{"formula": "interstitial O near the interface of Al2O3 on As-terminated In0.5Ga0.5As(001)", "case": "3.1 Å into the In0.5Ga0.5As from interface 1, the upper As-terminated (001) face of In0.5Ga0.5As against Al2O3, bonded to 1 As + 1 Ga at charge 0, bonded to 1 Al + 1 Ga at charge -2", "xc": "TASK", "remark": "one site in one model; shallow levels aren't counted; its depth differs with its charge", "stable defect charge at E_F − E_V = 0, with E_V that of In0.5Ga0.5As [e]": 0.00, "favored charge state under n-type-limit conditions, E_F = E_C of In0.5Ga0.5As [e]": -2}